First-principles data

* polar orthorhombic (Pca21) Hf0.5Zr0.5O2 with Mg on 3.12% of the cation sites and Ta on 6.25% of the cation sites, stress-free, one quasi-random Zr15Hf14Ta2MgO64 cell, uniform polarization reversal through the tetragonal structure: HSE06 on r2SCAN+rVV10 geometries (remark: not checked against measurements) polarisation switching barrier 53.6 meV per formula unit
* polar Pca2₁ HfO₂ containing Tm on 6.25% of cation sites together with compensating O-site vacancies on 1.56% of O sites, fully relaxed at zero stress, one Hf₃₀Tm₂O₆₃ special quasirandom structure, uniform switching path that exchanges the polar and spacer layers: DFT (PBEsol) (remark: not checked against measurements; another path to the same state is lower) polarisation switching barrier 94.8 meV per formula unit
* Zr-doped wurtzite ZnO with Zr on 4.17% of cation sites and charge-compensating vacancies on 4.17% of cation sites, unstressed, one Zn₄₄Zr₂O₄₈ SQS, uniform polarity inversion across the flat-layer hexagonal state: DFT-LDA (remark: not checked against measurements) polarisation switching barrier 88.0 meV per formula unit, ΔE between final and initial polarization states, E_final − E_initial, with dopants kept on their original sites 15.9 meV per formula unit, spontaneous polarisation along c, taken as half the switched charge 80.1 μC/cm2
* polar orthorhombic (Pca21) ZrO2 with La on 6.25% of the cation sites and Nb on 6.25% of the cation sites, (001) film at 0% biaxial strain, one quasi-random Zr28La2Nb2O64 cell, uniform polarization reversal through the tetragonal structure: r2SCAN meta-GGA (remark: not checked against measurements) polarisation switching barrier 23.5 meV per formula unit, ΔE between final and initial polarization states, E_final − E_initial, with dopants kept on their original sites -6.1 meV per formula unit, spontaneous polarisation along c, taken as half the switched charge 48.4 μC/cm2
* wurtzite GaN alloyed with Gd at 33.3% of the cation sites, (0001) film, εxx = εyy = -3%, single SQS cell (Ga₃₂Gd₁₆N₄₈), lowest unconstrained switching pathway found, 48 f.u. switched: HSE06 on r2SCAN+rVV10 geometries (remark: not checked against measurements) polarisation switching barrier 30.6 meV per formula unit
* Al- and H-doped o-Hf₀.₅Zr₀.₅O₂ (Pca2₁), Al on 6.25% of cation sites and H on 3.12% of anion sites, zero external stress, single Hf₁₅Zr₁₅Al₂O₆₂H₂ SQS cell, lowest-lying free (unconstrained) switching path found, 32-f.u. cell: r2SCAN meta-GGA (remark: not checked against measurements) polarisation switching barrier 40.8 meV per formula unit
* polar Pca2₁ Hf₀.₅Zr₀.₅O₂ containing Sr on 6.25% of cation sites together with compensating O-site vacancies on 3.12% of O sites, (111) film, εxx = εyy = 0%, single SQS cell (Hf₁₅Zr₁₅Sr₂O₆₂), lowest unconstrained switching pathway found, 32 f.u. switched: r2SCAN meta-GGA (remark: not checked against measurements) polarisation switching barrier 29.4 meV per formula unit
* polar orthorhombic (Pca21) Hf0.5Zr0.5O2 with Al on 6.25% of the cation sites and compensating vacancies on 1.56% of the O sites, (001) film at +1% biaxial strain, one quasi-random Hf15Zr15Al2O63 cell, uniform polarization reversal with oxygen crossing the cation planes, through Pbcm: DFT (PBEsol) (remark: not checked against measurements) polarisation switching barrier 153.6 meV per formula unit, ΔE between final and initial polarization states, E_final − E_initial, with dopants kept on their original sites 10.1 meV per formula unit, spontaneous polarisation along c, taken as half the switched charge 72.8 μC/cm2
* wurtzite GaN alloyed with In at 16.7% of the cation sites, (0001) thin film, in-plane biaxial strain +3%, one Ga₄₀In₈N₄₈ quasirandom supercell, homogeneous ferroelectric switching along the path through the planar h-BN-like configuration: r2SCAN meta-GGA (remark: not checked against measurements) polarisation switching barrier 414.6 meV per formula unit, ΔE between final and initial polarization states, E_final − E_initial, with dopants kept on their original sites 0.0 meV per formula unit, spontaneous polarisation along c, taken as half the switched charge 117.4 μC/cm2
* wurtzite GaN co-doped with Sr (8.33% of cation sites) and Ge (8.33% of cation sites), unstressed, one Ga₄₀Sr₄Ge₄N₄₈ SQS, uniform polarity inversion across the flat-layer hexagonal state: r2SCAN+rVV10 (remark: not checked against measurements) polarisation switching barrier 455.2 meV per formula unit, ΔE between final and initial polarization states, E_final − E_initial, with dopants kept on their original sites 3.2 meV per formula unit, spontaneous polarisation along c, taken as half the switched charge 129.7 μC/cm2
* Sr- and Mo-codoped o-ZrO₂ (Pca2₁), Sr at 6.25% and Mo at 6.25% of the cation sublattice, unstressed, one Zr₂₈Sr₂Mo₂O₆₄ SQS, uniform polarization inversion, polar → tetragonal → reversed polar: r2SCAN+rVV10 (remark: not checked against measurements; the path passes a structure below both polar states; probably an upper bound) polarisation switching barrier 8.7 meV per formula unit
* polar Pca2₁ HfO₂ containing Y on 6.25% of cation sites together with compensating O-site vacancies on 1.56% of O sites, (001) film, εxx = εyy = +1%, single SQS cell (Hf₃₀Y₂O₆₃), lowest unconstrained switching pathway found, 32 f.u. switched: r2SCAN meta-GGA (remark: not checked against measurements; the path passes a structure below both polar states) polarisation switching barrier 16.7 meV per formula unit
* wurtzite GaN co-doped with Mg (8.33% of cation sites) and Zr (8.33% of cation sites), (0001) thin film, in-plane biaxial strain 0%, one Ga₄₀Mg₄Zr₄N₄₈ quasirandom supercell, homogeneous ferroelectric switching along the path through the planar h-BN-like configuration: r2SCAN meta-GGA (remark: not checked against measurements) polarisation switching barrier 430.6 meV per formula unit, ΔE between final and initial polarization states, E_final − E_initial, with dopants kept on their original sites 3.0 meV per formula unit, spontaneous polarisation along c, taken as half the switched charge 125.5 μC/cm2
* polar orthorhombic (Pca21) Hf0.5Zr0.5O2 with Ho on 12.5% of the cation sites and compensating vacancies on 3.12% of the O sites, stress-free, one quasi-random Hf14Zr14Ho4O62 cell, uniform polarization reversal with oxygen crossing the cation planes, through Pbcm: r2SCAN+rVV10 (remark: not checked against measurements) polarisation switching barrier 167.3 meV per formula unit, ΔE between final and initial polarization states, E_final − E_initial, with dopants kept on their original sites 22.7 meV per formula unit, spontaneous polarisation along c, taken as half the switched charge 70.4 μC/cm2
* polar orthorhombic (Pca21) HfO2 with Tb on 12.5% of the cation sites and compensating vacancies on 3.12% of the O sites, stress-free, one quasi-random Hf28Tb4O62 cell, uniform polarization reversal through the tetragonal structure: DFT (PBEsol) (remark: not checked against measurements) polarisation switching barrier 38.7 meV per formula unit, ΔE between final and initial polarization states, E_final − E_initial, with dopants kept on their original sites 35.2 meV per formula unit, spontaneous polarisation along c, taken as half the switched charge 37.6 μC/cm2
* Nb- and N-doped o-ZrO₂ (Pca2₁), Nb on 6.25% of cation sites and N on 3.12% of anion sites, 0 GPa, one Zr₃₀Nb₂O₆₂N₂ quasirandom supercell, spatially uniform +P to −P switching, cross-plane oxygen motion through Pbcm: DFT (PBEsol) (remark: not checked against measurements) polarisation switching barrier 131.2 meV per formula unit, ΔE between final and initial polarization states, E_final − E_initial, with dopants kept on their original sites 6.7 meV per formula unit, spontaneous polarisation along c, taken as half the switched charge 65.9 μC/cm2
* Sr- and W-codoped o-ZrO₂ (Pca2₁), Sr at 3.12% and W at 3.12% of the cation sublattice, fully relaxed at zero stress, one Zr₃₀SrWO₆₄ special quasirandom structure, uniform switching path that exchanges the polar and spacer layers: HSE06 on r2SCAN+rVV10 geometries (remark: not checked against measurements) polarisation switching barrier 27.8 meV per formula unit
* polar orthorhombic (Pca21) HfO2 with Ca on 6.25% of the cation sites and compensating vacancies on 3.12% of the O sites, (001) film at -2% biaxial strain, one quasi-random Hf30Ca2O62 cell, uniform polarization reversal through the tetragonal structure: r2SCAN+rVV10 (remark: not checked against measurements) polarisation switching barrier 61.1 meV per formula unit, ΔE between final and initial polarization states, E_final − E_initial, with dopants kept on their original sites 51.7 meV per formula unit, spontaneous polarisation along c, taken as half the switched charge 47.3 μC/cm2
* polar orthorhombic (Pca21) Hf0.5Zr0.5O2, (011) film at -3% biaxial strain, one quasi-random Hf16Zr16O64 cell, uniform polarization reversal with oxygen crossing the cation planes, through Pbcm: HSE06 on r2SCAN+rVV10 geometries (remark: not checked against measurements) polarisation switching barrier 154.9 meV per formula unit
* wurtzite ZnO alloyed with Be at 8.33% of the cation sites, (0001) thin film, in-plane biaxial strain +1%, one Zn₄₄Be₄O₄₈ quasirandom supercell, homogeneous ferroelectric switching along the path through the planar h-BN-like configuration: DFT (PBEsol) (remark: not checked against measurements) polarisation switching barrier 201.5 meV per formula unit, ΔE between final and initial polarization states, E_final − E_initial, with dopants kept on their original sites 0.0 meV per formula unit, spontaneous polarisation along c, taken as half the switched charge 84.0 μC/cm2
* polar Pca2₁ Hf₀.₂₅Zr₀.₇₅O₂ containing Mg on 3.12% of cation sites together with compensating O-site vacancies on 1.56% of O sites, fully relaxed at zero stress, one Zr₂₄Hf₇MgO₆₃ special quasirandom structure, uniform switching path that exchanges the polar and spacer layers: r2SCAN+rVV10 (remark: not checked against measurements) polarisation switching barrier 47.5 meV per formula unit, ΔE between final and initial polarization states, E_final − E_initial, with dopants kept on their original sites 17.7 meV per formula unit, spontaneous polarisation along c, taken as half the switched charge 50.3 μC/cm2
* polar Pca2₁ ZrO₂ containing In on 6.25% of cation sites together with compensating O-site vacancies on 1.56% of O sites, (001) film, εxx = εyy = 0%, single SQS cell (Zr₃₀In₂O₆₃), lowest unconstrained switching pathway found, 32 f.u. switched: DFT-LDA (remark: not checked against measurements; its saddle is one of uniform reversal) polarisation switching barrier 27.4 meV per formula unit
* polar Pca2₁ ZrO₂ containing Zn on 3.12% of cation sites together with compensating O-site vacancies on 1.56% of O sites, (001) film, εxx = εyy = +2%, single SQS cell (Zr₃₁ZnO₆₃), lowest unconstrained switching pathway found, 32 f.u. switched: HSE06 on r2SCAN+rVV10 geometries (remark: not checked against measurements; the path passes a structure below both polar states) polarisation switching barrier 4.9 meV per formula unit
* wurtzite AlN with Mg on 8.33% of the cation sites and Zr on 8.33% of the cation sites, (0001) film at +2% biaxial strain, one quasi-random Al40Mg4Zr4N48 cell, uniform polarization reversal through the layered hexagonal structure: r2SCAN+rVV10 (remark: not checked against measurements) polarisation switching barrier 194.4 meV per formula unit, ΔE between final and initial polarization states, E_final − E_initial, with dopants kept on their original sites 0.6 meV per formula unit, spontaneous polarisation along c, taken as half the switched charge 112.7 μC/cm2